{"formula": "(10-10) wurtzite InSb surface", "sg": "P6_3mc, #186", "case": "film 4.0 angstroms in thickness", "xc": "MACE-MPA-0 (machine-learned potential)", "E_surf [J/m^2]": 0.33}
{"formula": "(11-20) trigonal Tl2CO surface", "sg": "P3m1, #156", "case": "film 7.7 angstroms in thickness", "xc": "LDA", "remark": "doubtful: it includes the strain energy of another functional's geometry", "E_surf [J/m^2]": 0.78}
{"formula": "(100) orthorhombic PtNiGeSi surface", "sg": "Pmn2_1, #31", "case": "film 5.2 angstroms in thickness", "xc": "MACE-MPA-0 (machine-learned potential)", "E_surf [J/m^2]": 1.36}
{"formula": "(010) monoclinic AuCu3Sn4 surface", "sg": "C2/m, #12", "case": "film 6.3 angstroms in thickness", "xc": "r2SCAN", "remark": "doubtful: it includes the strain energy of another functional's geometry", "E_surf [J/m^2]": 0.90}
{"formula": "(110) rock-salt ZnO surface", "case": "film 4.6 angstroms in thickness", "xc": "BLYP", "remark": "doubtful: it includes the strain energy of another functional's geometry", "E_surf [J/m^2]": 1.26}
{"formula": "(110) B11 TiAg surface", "sg": "P4/nmm, #129", "case": "film 4.1 angstroms in thickness", "xc": "r2SCAN", "remark": "doubtful: it includes the strain energy of another functional's geometry", "E_surf [J/m^2]": 1.69}
{"formula": "(010) monoclinic PtNiGe2 surface", "sg": "P2_1/m, #11", "case": "film 3.6 angstroms in thickness", "xc": "MACE-MPA-0 (machine-learned potential)", "E_surf [J/m^2]": 0.90}
{"formula": "(100) tetragonal In3PAs2 surface", "sg": "I-4m2, #119", "case": "film 6.4 angstroms in thickness", "xc": "rev-vdW-DF2", "remark": "doubtful: it includes the strain energy of another functional's geometry", "E_surf [J/m^2]": 0.66}
{"formula": "(010) orthorhombic ordered Mg0.8Cd0.2O surface", "sg": "Immm, #71", "case": "film 6.5 angstroms in thickness", "xc": "MACE-MPA-0 (machine-learned potential)", "E_surf [J/m^2]": 0.63}
{"formula": "(0001) trigonal Co2AlSi2 surface", "sg": "P-3m1, #164", "case": "film 18.5 angstroms in thickness", "xc": "r2SCAN", "remark": "doubtful: it includes the strain energy of another functional's geometry", "E_surf [J/m^2]": 1.76}
{"formula": "FeS", "sg": "Pnma", "case": "(001) surface, 8.4 Å film", "xc": "optB86b-vdW", "remark": "doubtful: it includes the strain energy of another functional's geometry", "E_surf [J/m^2]": 0.96}
{"formula": "(001) monoclinic AgP2 surface", "sg": "P2_1/c, #14", "case": "film 10.7 angstroms in thickness", "xc": "PBE+D3", "E_surf [J/m^2]": 1.31}